First-principles data

According to r²SCAN, orthorhombic cesium rubidium cadmium hydride (CsRbCdH4) (space group #63) has a calculated minimum direct band gap of 3.79 eV.
According to r²SCAN, IrSbP (space group P21/c) has an elastic tensor component C46 of -29.6 GPa.
According to r²SCAN, tetragonal lanthanum nickel aluminum nitride (LaNiAlN) (space group #129) has a n(La 5d) per atom summed over filled states of 1.6, a normalized first moment of the occupied La 5d projected density of states about E_F of -2.94 eV, a n(La 4f) per atom summed over filled states of 0.2, a normalized first moment of the occupied La 4f projected density of states about E_F of -2.39 eV, a n(Ni 3d) per atom summed over filled states of 8.9 and a normalized first moment of the occupied Ni 3d projected density of states about E_F of -1.91 eV.
According to r²SCAN+rVV10, monoclinic yttrium silver tin selenide (YAg2Sn3Se6) (space group #12) has a ħω_p of 2.40 eV, a r.m.s. Fermi speed of 4.10 ×10⁵ m/s, a ρλ of 39.2 ×10⁻¹⁶ Ω m², an ω_p,min of 2.29 eV, a maximum plasma frequency of 2.47 eV and a resistivity scaling figure of merit ρλ for the best axis of 37.2 ×10⁻¹⁶ Ω m².
At the r²SCAN level, monoclinic Ag5Au2Ga2 intermetallic (space group #12) shows a mean atoms-in-molecules (AIM) basin volume for Ag of 17.7 Å3, a mean atoms-in-molecules (AIM) basin volume for Au of 21.6 Å3 and a mean atoms-in-molecules (AIM) basin volume for Ga of 14.2 Å3.
At the r²SCAN level, monoclinic potassium neptunium oxide (KNpO4) (space group #14) shows a hole eff. mass (b direction) of 1.4 m₀, a c-axis hole effective mass of 2.1 m₀ and a hole effective mass perpendicular to the bc plane of 14 m₀.
At the r²SCAN level, rhombohedral La2Ir7 intermetallic (space group #166) shows a smallest iridium–iridium separation d_min of 2.61 angstrom and a minimum La–Ir interatomic distance of 3.09 angstrom.
According to r²SCAN, monoclinic gadolinium platinum fluoride (GdPtF7) (space group #14) has a modulus of rigidity of 30.3 GPa, an elastic modulus of 76.3 GPa, a Poisson's ratio σ of 0.26, a calculated density of 6.21 g/cm3, a bulk modulus B of 50.7 GPa and an elastic anisotropy index Aᵁ of 2.6.
At the r²SCAN+rVV10 level, monoclinic rubidium thallium protactinium selenide (Rb3Tl2PaSe6) (space group #12) shows a calculated E_g^SOC of 0.00 eV.
At the r²SCAN level, monoclinic lanthanum yttrium sulfide (La4Y11S22) (space group #12) shows an elastic tensor component C44 of 36.4 GPa, an elastic tensor component C55 of 29.5 GPa, an elastic tensor component C66 of 33.9 GPa, an elastic tensor component C15 of 3.7 GPa, an elastic tensor component C25 of -3.0 GPa and an elastic tensor component C35 of -1.9 GPa.
At the r²SCAN level, tetragonal Np2CuLiO2Se2 (space group #115) shows an asymmetry parameter of the electric field gradient at Se of 0.87.
At the r²SCAN level, tetragonal ZrMnAl5 intermetallic (space group #123) shows a max. atomic-sphere spin moment m_s of 2.26 Bohr magnetons.
According to r²SCAN, α-lithium aluminum hexahydride has an EFG V_zz (Li) of -0.048 ×10²¹ V/m², an asymmetry parameter of the electric field gradient at Li of 0.64, a magnitude of C_Q(Li) of 0.047 MHz and a highest Li NQR frequency of 0.025 MHz.
At the r²SCAN+rVV10 shifted to the HSE06 gap level, C15H16N2O2 (space group P-1) shows a photon energy hν at the 1 per micron onset of direct absorption of 3.97 eV, a calculated blueshift of the absorption onset from the bandgap of 0.00 eV, a photon energy hν at the 10 per micron onset of direct absorption of 3.98 eV, a direct optical absorption coefficient α at λ = 589 nm of 0.00 per μm and an ideal solar cell efficiency for a 0.5 μm thick absorber with direct absorption only of 0.0 %.
At the r²SCAN level, tetragonal Fe13Co3 intermetallic (space group #123) shows a slope of ln(magnetic moment) vs. ln(volume) of 0.47 and a bulk modulus B of 192 GPa.
At the HSE level, orthorhombic barium strontium manganese sulfide (BaSrMnS3) (space group #63) shows a calculated band gap of 2.8 eV.
At the HSE level, orthorhombic Na3Al2P2O8F3 (space group #36) shows a calculated band gap of 6.8 eV.
According to r²SCAN, tetragonal barium ytterbium tantalum oxide (Ba2YbTaO6) (space group #87) has an in-plane electron effective mass m*_ab of 13 m₀ and an electron effective mass m_e* along the c direction of 13 m₀.
At the r²SCAN level, CsKBi2O4 (space group C2) shows a splitting of the top two valence bands of 0.61 eV.
According to r²SCAN+SOC, orthorhombic K8P2Po (space group #71) has a valence-band spin splitting of 0.00 meV, a VB spin-splitting coefficient α of 0.00 eV Å, a spin splitting Δ_CB of 0.00 meV and a SOC-induced spin-splitting parameter α (conduction band) of 0.00 eV Å.
According to r²SCAN, Cu2AuSiSe4 (space group I-42m) has an Im ε_inter at ħω = 3 eV of 3.7 and an Im ε_inter at ħω = 5 eV of 7.2.
At the r²SCAN level, tetragonal magnesium cobalt phosphide (Mg2Co2P) (space group #127) shows an EFG V_zz (Mg) of 2.12 ×10²¹ V/m², an asymmetry parameter of the electric field gradient at Mg of 0.33, a magnitude of C_Q(Mg) of 10.2 MHz, a highest Mg NQR frequency of 2.99 MHz, an EFG V_zz (Co) of 2.54 ×10²¹ V/m² and an asymmetry parameter of the electric field gradient at Co of 0.44.
According to r²SCAN, monoclinic strontium lanthanum yttrium sulfide (SrLa2YS4) (space group #10) has a 450 nm reflectance of 10 %, a 550 nm reflectance of 24 %, a 633 nm reflectance of 40 % and a 650 nm reflectance of 46 %.
According to r²SCAN+rVV10, monoclinic cesium cerium hafnium selenide (Cs2Ce2HfSe6) (space group #12) has an average QTAIM charge of Cs of 0.80 e, an average QTAIM charge of Ce of 1.80 e, an average QTAIM charge of Hf of 2.14 e and an average QTAIM charge of Se of -1.22 e.